Simulation summary

Task: estimate the PET-OMat-S (machine-learned potential) result for ilmenite-type lithium niobate in R-3.
Answer: softest optical mode frequency at q = 0 (negative if unstable) 158.9 cm^-1

Q: What does GFN1-xTB (tight binding) give for Ge₃Si in P6₃mc (-1.6% biaxial strain in the (0001) plane)?
A: The softest optical mode frequency at q = 0 (negative if unstable) is 42.24 cm^-1.